{"compound": "ordered In₀.₃Ga₀.₂Al₀.₅Sb₀.₈As₀.₂", "space_group": "P1, No. 1", "method": "DFT-r2SCAN", "calculated direct band gap [eV]": 1.07, "calculated SOC-corrected band gap [eV]": 0.91}
{"compound": "CsAu intermetallic", "space_group": "Fm3̄m, No. 225", "method": "DFT-HSE06", "calculated direct band gap [eV]": 2.36}
{"compound": "rubidium manganese sulfide Rb₂Mn₃S₄", "space_group": "Ibam, No. 72", "method": "DFT-HSE06", "calculated direct band gap [eV]": 3.56}
{"compound": "Tl2BaO4", "space_group": "I4/m", "method": "r²SCANh", "calculated direct band gap [eV]": 1.80, "mass per unit volume [g/cm^3]": 6.84, "decomposition energy ΔEd (compound minus competing phases) [meV/atom]": 148}
{"compound": "bismuth hafnium titanium oxide BiHfTi₂O₈", "space_group": "P4̄2m, No. 111", "method": "DFT-HSE06", "calculated direct band gap [eV]": 1.41}
{"compound": "tungsten oxide WO₃", "space_group": "Pnma, No. 62", "method": "DFT-HSE06", "calculated direct band gap [eV]": 3.57, "calculated SOC-corrected band gap [eV]": 2.60, "experimental value": "WO3 (P21/c): smallest direct gap = 3.5 eV (direct optical gap, photoelectrochemical), band gap = 2.8 eV (n-type)"}
{"compound": "Ag1 Pt1 Sn2 Tm1 Zr1", "space_group": "R3m, No. 160", "method": "r²SCAN+rVV10", "remark": "4f levels left out", "calculated direct band gap [eV]": 1.29}
{"compound": "Ba2 Bi2 Nb2 O12 Ti1", "space_group": "Fmm2, No. 42", "method": "DFT-HSE06", "calculated direct band gap [eV]": 4.02, "calculated SOC-corrected band gap [eV]": 3.84, "mass per unit volume [g/cm^3]": 6.95, "decomposition energy ΔEd (compound minus competing phases) [meV/atom]": 7}
{"compound": "ordered Cs₀.₅K₀.₅SbS₂", "space_group": "C2, No. 5", "method": "DFT-HSE06", "calculated direct band gap [eV]": 2.51}
{"compound": "rhenium copper arsenide Re₃Cu₃As₄", "space_group": "R3̄, No. 148", "method": "DFT-HSE06", "calculated direct band gap [eV]": 0.54}
{"compound": "chromium sulfide CrS", "space_group": "Cccm, No. 66", "method": "DFT-HSE06", "calculated direct band gap [eV]": 2.73}
{"compound": "Cu1 S1 Se1 Y1", "space_group": "P3m1, No. 156", "method": "DFT-r2SCAN", "calculated direct band gap [eV]": 2.00}
{"compound": "cadmium nickel manganese oxide CdNiMn₂O₆", "space_group": "R3, No. 146", "method": "r²SCANh", "calculated direct band gap [eV]": 3.18, "mass per unit volume [g/cm^3]": 6.15, "decomposition energy ΔEd (compound minus competing phases) [meV/atom]": 38}
{"compound": "cerium tantalum sulfide CeTa₃S₆", "space_group": "P6₃22, No. 182", "method": "DFT-HSE06", "calculated direct band gap [eV]": 1.16}
{"compound": "Li3 Pb1 Sb3 Te7", "space_group": "R3, No. 146", "method": "DFT-HSE06", "calculated direct band gap [eV]": 1.12}
{"compound": "Ge1 Se3 Zn1", "space_group": "C222, No. 21", "method": "DFT-HSE06", "calculated direct band gap [eV]": 1.69}
{"compound": "magnesium chloride MgCl₂", "space_group": "Fd3̄m, No. 227", "method": "PBE0", "calculated direct band gap [eV]": 7.67, "mass per unit volume [g/cm^3]": 2.27, "decomposition energy ΔEd (compound minus competing phases) [meV/atom]": 6, "experimental value": "MgCl2 (R-3m): band gap = 9.2 eV; MgCl2 (chloromagnesite, R-3m): density = 2.325 g/cm³"}
{"compound": "ordered Mg₀.₇₅Cd₀.₂₅Se", "space_group": "P4̄3m, No. 215", "method": "DFT-HSE06", "calculated direct band gap [eV]": 3.03}
{"compound": "HgAl2S2", "space_group": "P-6m2", "method": "DFT-HSE06", "calculated direct band gap [eV]": 1.17}
{"compound": "Hg2 Rb2 Sb4 Sn1 Zn1", "space_group": "P2₁2₁2, No. 18", "method": "DFT-HSE06", "calculated direct band gap [eV]": 0.54, "calculated SOC-corrected band gap [eV]": 0.40, "mass per unit volume [g/cm^3]": 5.48, "decomposition energy ΔEd (compound minus competing phases) [meV/atom]": 71}
{"compound": "Al2O3", "space_group": "Cm", "method": "DFT-HSE06", "calculated direct band gap [eV]": 5.58, "experimental value": "Al2O3 (α (sapphire), R-3c): band gap = 8.8 eV"}
{"compound": "potassium magnesium phosphide KMgP", "space_group": "P4/nmm, No. 129", "method": "DFT-HSE06", "calculated direct band gap [eV]": 2.63}
{"compound": "sodium zirconium sulfide Na₂ZrS₃", "space_group": "C2/m, No. 12", "method": "B3LYP", "calculated direct band gap [eV]": 3.30, "mass per unit volume [g/cm^3]": 2.96, "decomposition energy ΔEd (compound minus competing phases) [meV/atom]": -115}
{"compound": "magnesium copper silver antimonide Mg₄CuAg₃Sb₄", "space_group": "I4̄c2, No. 120", "method": "DFT-HSE06", "calculated direct band gap [eV]": 0.68}